Computed values

## isolated Pt_ad on Cu(110) (biaxial tension, ε = 3%)
transition-state theory on PBEsol with r2SCAN+rVV10's prefactor results
remark: not checked against measurements; the adatom is metastable, as it's lower once it enters or rearranges the surface
per-path rate constant for hopping in the direction with the second-lowest barrier at 25 °C: 1.9e-20 s⁻¹
per-path rate constant for hopping in the direction with the second-lowest barrier at 100 °C: 4.9e-14 s⁻¹
per-path rate constant for hopping in the direction with the second-lowest barrier at 250 °C: 1e-06 s⁻¹
per-path rate constant for hopping in the direction with the second-lowest barrier at 400 °C: 0.011 s⁻¹

## RuAl [Pm-3m], randomly placed Sn atoms on Al sites, 6.1 per 100 lattice sites, or 12% of the Al sites, atoms at rest, averaged over directions
LDA + Kubo-Greenwood on PBEsol geometries results
remark: the extrapolation to zero broadening is over 20% unsure
residual electrical resistivity: 1.9 μΩ·cm
residual electrical resistivity normalized by defect concentration: 0.31 μΩ cm per % of sites

## rocksalt MgO, complex formed by B on the Mg site and Ga on the Mg site, charge 0, Cs symmetry, local vibrational mode: the highest of 3, an asymmetric O-B-O stretch
PBEsol at r2SCAN's lattice results
remark: its lab check passed, but had no case like this
harmonic vibrational frequency: 1260 1/cm

## ordered GeSe0.25S0.75 [No. 2], Zr on the Ge site, chemically ordered alloy, 2i lattice site, coordination shell of 2 S and 1 Se with mean radius 2.48 Å
r2SCAN+rVV10 results
remark: the spin is unsure
unpaired electron count at charge +2: 0.0
unpaired electron count at charge +1: 1
local magnetic moment on the Zr atom in charge state +1, within its PAW sphere: 0.54 μ_B

## non-polar orthorhombic (Pbcn) HfO2 with Sr on 6.25% of the cation sites and Mo on 6.25% of the cation sites, stress-free, one quasi-random Hf28Sr2Mo2O64 cell
HSE06 on r2SCAN+rVV10 geometries results
remark: not checked against measurements
energy difference from the polar Pca2_1 phase, E − E(Pca2_1): -18.2 meV per formula unit

## a CuInP2S6-type monolayer of CuInP2Se6, at -1% biaxial strain, relaxed from a polar start, dipole pointing up
r2SCAN results
remark: not checked against measurements
theoretical bandgap: 1.47 eV

## ordered In0.25Al0.75As [No. 215], Ta on the Al site, alloy with an ordered atomic arrangement
r2SCAN with HSE06 band edges results
highest stable charge state: 2 e
lowest charge state that is stable: 0.00 e

## gaseous Cu(thd), name: (2,2,6,6-tetramethyl-3,5-heptanedionato)copper
binary-encounter-Bethe (BEB) theory on G0W0 levels//ωB97X-D3(BJ) results
remark: not checked against measurements
total electron impact ionisation cross-section at 50 eV: 34.2 Å²
total electron impact ionisation cross-section at 70 eV: 36.8 Å²
total electron impact ionisation cross-section at 100 eV: 36.5 Å²
total electron impact ionisation cross-section at 200 eV: 30.2 Å²
total electron impact ionisation cross-section at 500 eV: 18.5 Å²
total electron impact ionisation cross-section at 1000 eV: 11.5 Å²

## alpha-Al2O3, complex formed by Y on the Al site and an O vacancy, ground-state structure at each charge state q
HSE06 results
remark: not checked against measurements
relaxation volume in charge state +2 with the Fermi level at the valence band maximum: 12.5 Å3
relaxation volume for q = +2, E_F at the CBM: 28.9 Å3
strain derivative of the defect formation energy, dE_f/dε, for biaxial tension in the (001) plane, q = +2, E_F at the VBM: -59 meV/%
lowest slope of formation energy vs. tensile strain among defect orientations, uniaxial stress along [100], charge +2, Fermi level at the valence band maximum: -43 meV/%
max. dE_f/dε over orientations (uniaxial stress ∥ [100], tensile ε > 0, q = +2, E_F = E_VBM): 3 meV/%

## SiHCl3* → SiCl3* + H* on Ni/Si-terminated NiSi(111) with 8.6 preadsorbed CO per nm², cell cross-section 1.16 nm^2
harmonic transition-state theory on rev-vdW-DF2 results
remark: this method missed its lab check on clean surfaces' barriers; the surface itself rearranges; may be too fast, as any rise to the separated fragments isn't counted
log10 of the forward rate constant in s⁻¹ at 200 °C: -8.4
log10 of the forward rate constant in s⁻¹ at 300 °C: -5.0
log10 of the forward rate constant in s⁻¹ at 400 °C: -2.5
log₁₀ of the reaction probability per gas-surface collision at 300 °C, without blocking by the layer: -18.2

## Ba-doped Sr4Ti3O10 (Ruddlesden-Popper phase, 2 Sr replaced per 2 formula units), lowest arrangement found, stress-free, space group Cm, the ideal Ruddlesden-Popper cell's axes a ≤ b, single domain at 0 K and fixed strain
PBEsol results
remark: the same calculation in r2SCAN+rVV10 missed its lab check; a very soft mode makes the permittivity uncertain along one axis; functionals disagree over twofold along one direction; functionals disagree on whether it's polar; the cell is polar, so this may be a frozen ferroelectric's response
orientationally averaged static dielectric constant: 365
static dielectric tensor component ε_aa: 530
ε_b(0): 530
static dielectric constant along c: 43.3

## vacuum-separated ZrO2 (101) slab containing 6 cation planes and constructed from the tetragonal structure (space group P42/nmc), bare surfaces, (hkl) referred to 3.6 × 3.6 × 5.2 Å, 1 Sn-for-Zr substitution per 45 Å² cell, dopants in the middle layers
r2SCAN+rVV10 results
remark: not checked against measurements
mean Δ bond vector, doped vs undoped, cation layer 1 from the surface, symmetrized over both faces: 0.07 Å
mean Δ bond vector, doped vs undoped, cation layer 2 from the surface, symmetrized over both faces: 0.06 Å
mean Δ bond vector, doped vs undoped, cation layer 3 from the surface, symmetrized over both faces: 0.09 Å

## diamond cubic Si [No. 227], complex formed by Au at a substitutional site and a Cr interstitial defect, charge +1, spin 1, about C3v symmetry, nucleus: Si with 4 Si at 2.34 to 2.35 Å, 4.82 Å from the atom with the most spin, mean of 3 alike
HSE06 results
remark: may be spin-contaminated; the isotropic part lacks core polarization
weakest principal silicon-29 hyperfine coupling: -4.05 MHz
²⁹Si hyperfine parameter A_2 (principal values ordered by magnitude): -7.98 MHz
²⁹Si principal hyperfine coupling constant of largest magnitude: -8.11 MHz

## Si2CN4 [No. 41], Pt on the C site
HSE06 results
0–0 transition energy for hole capture starting from charge state -1: 3.10 eV
lattice relaxation energy for hole capture by the -1 charge state: 1.53 eV
mean phonon energy ħω for hole capture at q = -1: 66 meV
ΔE_b (classical, nonradiative hole capture, q = -1): 0.40 eV
E_em (radiative h⁺ capture, initial charge -1): 1.56 eV
emission linewidth at 300 K for hole capture by the -1 charge state: 0.81 eV

## amorphous indium zinc oxide with an atomic In:Zn ratio of 1:1, Zn atom (bonded to 4 O at 1.90 to 2.03 Å) (the lower in coupling of 2 such), pristine, quenched model 5
r2SCAN results
remark: such values missed their lab check; a learned potential made the glass
C_Q(⁶⁷Zn): 18.2 MHz
η (EFG): 0.86

## reaction Al(CH3)3* → Al(CH3)2* + CH3* on Al-terminated γ-TiAl(110) precovered with 3.7 CH3CH(CH3)O per nm², cell cross-section 1.37 nm^2
optB88-vdW//rev-vdW-DF2 results
remark: this method puts whole depositions too far uphill; an adsorbed state may be short-lived; it may split as it lands; the layer rearranges into a higher form than its reference, and a lower one may exist; the search may have missed a lower arrangement of the layer
surface reaction energy ΔE, each adsorbate in its own cell: -0.93 eV

## isolated W atom dissolved in a-SiOₓ of composition x = 1.5, lowest-energy site per supercell, averaged over supercells
PBEsol on r2SCAN geometries results
remark: not checked against measurements; the glass is a bond-switching model; inside a band
E(+1/+2) - E_VBM: -0.08 eV

## α-cristobalite SiO2(101) with a single-silanol density of 4.9 nm⁻², band of the O-H stretch of OH bonded to Hf (the 3rd highest in wavenumber of 3 such; one mode per cell) at the reacting site before the step Hf-O-H* + Ti(OMe)4 → Hf-O-Ti(OMe)3* + MeOH (earlier: HfCl4 binds at O-H and loses Cl as HCl, then H2O replaces the grafted group's Cl with OH, releasing HCl (three times)), supercell cross-section 1.6 nm²
PBEsol results
remark: not checked against measurements
IR intensity per cell with the field normal to the surface: 23 km/mol

## H-covered InN(0001)-2×2 with N adatoms, reaction NH2(g) + H* → NH3(g) (abstraction by a radical) at a surface N adatom, 1.30 nm² cell
rev-vdW-DF2//r2SCAN+rVV10 results
remark: not checked against measurements
energy change on going from the separated reactants to the separated products: -0.20 eV
reaction energy to the adsorbed product state, referenced to the separated reactants, before desorption: -0.87 eV
energy cost of desorbing the gaseous product from the surface: 0.66 eV

## Si0.5Ge0.5(100)-(2×1), with one H on each dimer atom, then modified (added O: 1.6 per nm²), recoil ejection of SiH from the surface, kick along the outward normal to the group SiH as a whole, which has 2 Si-Ge and 1 Si-O bonds to the surface and whose Si lies 1.36 Å below the highest atom, 1.22 nm² cell at 0 K
HSE06 on r2SCAN geometries results
remark: not checked against measurements
ΔE for removal of neutral SiH to infinity (all atoms frozen): 8.33 eV

## amorphous In-Ga-Zn-O (In:Ga:Zn = 10:1:1), In atom (neighbours O at 2.08, 2.12, 2.13, 2.16 and 2.19 Å; nearest metal In at 3.07 Å; 2.2 Å from the defect) at an O vacancy (charge +1; the missing O was bonded to 2 In and 1 Ga; nearest metals In at 1.8 Å, In at 2.2 Å, Ga at 2.8 Å, In at 3.2 Å and In at 3.5 Å)
r2SCAN results
remark: not checked against measurements; a learned potential made the glass; it may ionize in a larger cell; this method's Ga and In couplings were 30 to 70% too small in two measured radicals; the isotropic part lacks core polarization; this form is never the stable one in HSE06
isotropic hyperfine parameter a for In-115: 123 MHz
¹¹⁵In A-tensor principal value (smallest by absolute value): 111 MHz
principal value of A(¹¹⁵In) with the second-largest magnitude: 114 MHz
¹¹⁵In A-tensor principal value (largest by absolute value): 146 MHz

## SiH2Cl2 adsorbed on bare Ge(111), with adatoms and rest atoms (2×2), undissociated, 0.60 molecules/nm²
r2SCAN+rVV10 results
remark: at best metastable, as a reacted form is lower in r2SCAN+rVV10
energy cost of deforming the surface to its adsorbed geometry: 0.00 eV
adsorbate distortion energy: 0.00 eV
E_int between the deformed adsorbate and surface: -0.40 eV
nonlocal vdW term of the adsorption energy: -0.26 eV
ΔZPVE upon adsorption: 0.01 eV
highest harmonic vibrational frequency of the adsorbate: 2271 1/cm

## monoclinic ZrO2 [P21/c], F on O's site next to Hf on Zr's site, charge 0, spin 1/2, on the O site with 3 Zr at a mean 2.09 Å, about C1 symmetry, nucleus: Zr with 6 O at 2.12 to 2.26 Å and 1 F at 2.23 Å, with the most spin
HSE06 results
remark: not checked against measurements
⁹¹Zr nuclear quadrupole coupling constant (NQCC): -36.6 MHz
quadrupole asymmetry parameter: 0.54

## F-43m AlAs containing 6.8×10²⁰ cm⁻³ of Te_As defects (3.12% of As sites), periodic neutral impurities, r2SCAN lattice of the undoped host
r2SCAN results
remark: not checked against measurements
spin–orbit coupling (SOC) contribution to the Fermi level position above the conduction band bottom for rigid-band filling of the pure host to the same electron density: 0.000 eV

## aqueous Si–O bond cleavage by H2O, assisted by H3PO4, in the low-k organosilicate model cluster Si(CH3)F2-OSiH3, associative pathway, 3 additional explicit waters, etchant concentration 1 mol/L
LC-ωPBE-D3(BJ)/SMD//B3LYP-D4 results
remark: this method missed its lab check; the change with temperature is unreliable
log10 of the Eyring rate constant per bond (s⁻¹) at 80 °C and 1 M etchant: 2.6
log10 of the Eyring rate constant per bond (s⁻¹) at 160 °C and 1 M etchant: 2.6

## OH⁻-induced splitting of the B–O bond in the borosilicate glass model B(OH)2-OSi(OH)3 under aqueous conditions, 1 further explicit water, etchant at 1 mol/L, associative path
PBE0-D3(BJ)/SMD//B3LYP-D4 results
remark: this method missed its lab check; with so few waters the barrier may be far off
Gibbs free energy barrier at 25 °C (largest rise from the reactants or any preceding minimum): 51.6 kJ mol⁻¹
log10 of the Eyring rate constant per bond (s⁻¹) at 25 °C and 1 M etchant: 3.8

## orthorhombic (Pca2_1) Hf0.5Zr0.5O2(001) ferroelectric capacitor with Ta-terminated TaN(111) electrodes at zero bias, 8 cation planes thick, ordered alloy, rock-salt TaN strained to fit the film, abrupt single-domain model, polarization counted from cubic fluorite, with 1/2 O added and 1/2 H added for each outermost cation at its top interface, polarized away from the top interface
r2SCAN+rVV10 results
remark: the same calculation in HSE06 missed its lab check; an electrode reconstructed
n-type Schottky barrier with polarisation pointing away from the interface: 0.28 eV
Φ_n (P pointing toward the interface): 1.78 eV
φ_Bp at the interface where P points from the electrode into the film: 4.35 eV
hole SBH at the interface on the head side of the polarization vector: 2.85 eV

## hawleyite (CdS), Bi on the Cd site
r2SCAN results
Bader charge on Bi for defect charge state q = +1: 1.33 e

## interfacial O vacancy in the SiO2/Si(001) model 3, 5.7 Å into the amorphous SiO2 from interface 1, total charge 0, reaction: Si-Si + a free H atom → Si• + H-Si, or a bridge of H
HISS + transition-state theory with a kT/h prefactor results
remark: one path at one site in one model; not checked against measurements
decadic logarithm of the ZPVE-corrected rate constant of the reverse reaction in s⁻¹ at 125 °C: -11.6
decadic logarithm of the ZPVE-corrected rate constant of the reverse reaction in s⁻¹ at 400 °C: -1.4

## amorphous In-Ga-Zn oxide (In:Ga:Zn = 3:1:1), Ga atom (bonded to 4 O; 3.74 Å from the defect) at an O vacancy (charge 0; the missing O was bonded to 2 In and 2 Zn; nearest metals Zn at 1.4 Å, Zn at 1.5 Å, In at 2.4 Å, In at 2.6 Å and Zn at 3.6 Å)
r2SCAN results
remark: such values missed their lab check; a learned potential made the glass
⁷¹Ga C_Q: 11.0 MHz
η (EFG): 0.82

## Au [Fm-3m], free-standing 1.19 nm thick (111) film, 5 atomic layers, with 6.8 O atoms/nm² adsorbed in an ordered layer on the top face, 300 K, current along [10-1]
PBEsol on rescaled r2SCAN geometries results
remark: not checked against measurements; partly reconstructed from the ideal cut
ballistic conductance per unit width: 9.08 G₀/nm
specific ballistic conductance G_b/A: 0.597 ×10¹⁵ S/m²
ballistic conductance per area normalized to the bulk value: 0.650
conductivity relative to bulk at the same constant relaxation time: 0.486
ballistic conductance normalized to the clean-film value in the same crystallographic direction: 0.636

## the aqueous equilibrium [As(C2O4)(OH)4]⁻ + C2H2O4 ⇌ [As(C2O4)2(OH)2]⁻ + 2 H2O, ligand, in any protonation state: oxalate
PBE0-D3(BJ)/SMD//B3LYP-D4 with 12 explicit outer waters results
remark: not checked against measurements, and ωB97M-V/SMD's mean absolute error on binding constants is 2.5 log units
log_10 K (25 °C): -0.5